DFT results

freestanding (-111)-oriented monoclinic Hf0.5Zr0.5O2 (P21/c) thin film with a thickness of 6 cation layers, Hf and Zr in alternate planes, bare, doped with 1 Ge for Hf per 44 Å² cell, dopants in the second cation layer / PBEsol on r2SCAN+rVV10 geometries (remark: not checked against measurements) / energy of solution of germanium from rutile GeO2, forming monoclinic HfO2 0.994 eV per Ge / dopant-induced shift in the vacuum-level step ΔE_vac (dopant side minus far side) -0.08 eV
unsupported 6-cation-layer (001) slab cleaved from ferroelectric o-ZrO2 (Pca21), polar c direction, each 53 Å² 1×2 cell carrying 2 OH⁻ on its positive polar surface and as many H⁺ on its negative one, with 1 Ge in place of Zr in the outermost cation plane on the negative side / PBEsol on r2SCAN+rVV10 geometries (remark: not checked against measurements) / energy of solution of germanium from rutile GeO2, forming monoclinic ZrO2 -0.730 eV per Ge